DFT results

Sn3SbSe6 (space group P21/m, No. 11), 119Sn Mössbauer spectroscopy by r²SCAN+rVV10 -> mean isomer shift against CaSnO3 or SnO2 2.57 mm/s
potassium tin oxide (K2Sn2O3) (space group I213, No. 199), 119Sn Mössbauer spectroscopy by r²SCAN -> isomer shift against CaSnO3 or SnO2 (Sn) 2.24 mm/s, quadrupole splitting (Sn) 1.81 mm/s, field gradient Vzz (Sn) -21.8 ×10²¹ V/m², field gradient's asymmetry (Sn) 0.00
hafnium tantalum carbide (HfTaC2) (space group R-3m, No. 166) by r²SCAN -> unscreened plasma energy of free electrons 6.44 eV, least unscreened plasma energy over polarisations 6.35 eV, lowest plasmon 22.50 eV, plasmonic quality −ε1/ε2 at 633 nm 0.04, sunlight absorbed by an opaque piece 44 %, daylight through a 10 nm film 59 %
lanthanum iridium gallium arsenide (La2Ir4GaAs3) (space group P-4m2, No. 115), 193Ir Mössbauer spectroscopy by r²SCAN -> mean isomer shift against Ir metal -0.43 mm/s
Ho-Al compound HoAl3 (space group R-3m, No. 166) by r²SCAN -> states at the Fermi level 0.29 per eV per atom
Sc-Co-Au compound Sc5Co2Au (space group I4/mcm, No. 140) by r²SCAN -> absorption of a small sphere in water (400 to 700 nm) 17 μm²/μm³, absorption of a small sphere in water (700 to 1350 nm) 5.1 μm²/μm³
C16H11N3O2 (space group P-1, No. 2) by r²SCAN+rVV10 -> electron density of states mass 7.0 m_e, effective density of conduction states at 300 K 4.7e+20 per cm³, distance to the next conduction band 0.25 eV, hole mass 14 m_e, hole density of states mass 7.6 m_e, effective density of valence states at 300 K 5.2e+20 per cm³
bismuth manganese iron oxide (Bi2MnFeO6) (space group P1, No. 1) by r²SCAN+U -> elastic constant (C11) 226 GPa, elastic constant (C12) 63.1 GPa, elastic constant (C13) 89.0 GPa, elastic constant (C22) 187 GPa, elastic constant (C23) 77.8 GPa, elastic constant (C33) 115 GPa
YbAlB4 (space group Cmmm) by r²SCAN -> states at Fermi level with spin-orbit coupling 0.46 per eV per atom
La3Bi2S (space group P-3m1) by r²SCAN+rVV10 -> theoretical band gap 0.00 eV
inverse trirutile Mn2TeO6 (space group P42/mnm, No. 136) by r²SCAN+U -> theoretical band gap 1.07 eV
La-Ag-Al compound La3Ag8Al3 (space group C2/m, No. 12) by r²SCAN -> mean Bader basin volume (La) 22.8 Å³, mean Bader basin volume (Ag) 23.7 Å³, mean Bader basin volume (Al) 14.4 Å³